1. MgCN2 in R-3m, +3% uniaxial strain along [0001], other dimensions held: HSE06+BSE binding energy E_b of the lowest-energy direct exciton 1.759 eV, energy of the first bright exciton 5.320 eV, refractive index at 589 nm including excitonic effects 1.922
2. BaAuIn3 in I4mm: DFT (r2SCAN) computed E_gap 0.00 eV